Computed values

Cd2HgTe3 [I4/mmm] | HSE06 (remark: doubtful: it includes the strain energy of another functional's geometry) | enthalpy of formation: -0.27 eV per atom
In3Pd2RhY2La [Amm2] | mBEEF | enthalpy of formation: -0.93 eV per atom
Sr3Mg2P4 [C2/m] | PET-OMat-S (machine-learned potential) | enthalpy of formation: -0.97 eV per atom
CdCu4Zr [F-43m] | PET-OMat-S (machine-learned potential) | enthalpy of formation: -0.14 eV per atom
ordered Sr0.5Ca0.5S2 [C2/m] | PBEsol+D3(BJ) (remark: doubtful: it includes the strain energy of another functional's geometry) | enthalpy of formation: -1.50 eV per atom
ZnSn3S4 [R-3m] | PBEsol | enthalpy of formation: -0.45 eV per atom
Zn2MgSSe2 [Imm2] | HSE06 | enthalpy of formation: -1.08 eV per atom
Cu4Sc4Se7S [Imm2] | r2SCAN | enthalpy of formation: -1.17 eV per atom
Sn2CuNi8Bi [P3m1] | r2SCAN | enthalpy of formation: 0.06 eV per atom
Ir3NbV2 [P4/mmm] | SevenNet-0 (machine-learned potential) | enthalpy of formation: -0.50 eV per atom
Al2ZnSiN4 [I-42m] | RPA@r2SCAN (remark: doubtful: it includes the strain energy of another functional's geometry) | enthalpy of formation: -1.26 eV per atom
ordered Ba0.25Ca0.75O [Cmmm] | vdW-DF2 | enthalpy of formation: -3.26 eV per atom
CaSr2B6O12 [R-3] | WC (remark: doubtful: it includes the strain energy of another functional's geometry) | enthalpy of formation: -2.75 eV per atom
Al2ScLaO6 [P4/mmm] | SevenNet-0 (machine-learned potential) | enthalpy of formation: -3.11 eV per atom
AlFe14Mn [Cmmm] | PBEsol | enthalpy of formation: -0.03 eV per atom
BiLa4Mg4Sb3O2 [Amm2] | r2SCAN+D3(BJ)-ATM | enthalpy of formation: -1.51 eV per atom
NiCu6Ge [P-6m2] | PBEsol | enthalpy of formation: -0.01 eV per atom
In2PBi [I-42d] | LDA (remark: doubtful: it includes the strain energy of another functional's geometry) | enthalpy of formation: -0.05 eV per atom
CsCl-type ZrCu | r2SCAN | enthalpy of formation: -0.09 eV per atom
RuSrSe3 [Pnma] | r2SCAN | enthalpy of formation: -0.87 eV per atom
Ga3Au4Sb3 [P3m1] | WC (remark: doubtful: it includes the strain energy of another functional's geometry) | enthalpy of formation: -0.14 eV per atom
GeSb4STe6 [P-3m1] | r2SCAN+rVV10 | enthalpy of formation: -0.15 eV per atom
HgLi2SiSSe3 [Cm] | HSE06 | enthalpy of formation: -0.87 eV per atom
ordered PtSe1.8Te0.2 [Cm] | LDA (remark: doubtful: it includes the strain energy of another functional's geometry) | enthalpy of formation: -0.35 eV per atom